DFT results

- CuGd2RbS4 in Cmcm, #63: PBE crystal density 5.06 g/cc, energy above the lowest-energy combination of other phases -29 meV per atom, crystal binding energy relative to isolated atoms 4.66 eV/atom
- FeFrO6Sn2 in P2/m, #10: r²SCAN+U crystal density 5.41 g/cc, energy above the lowest-energy combination of other phases 39 meV per atom
- Cu2BeSiS4 in Pmn21: PBE V/N 16.9 Å³/atom
- Co2FeZn in Fm-3m, #225: PBE ΔE_f -0.04 eV/atom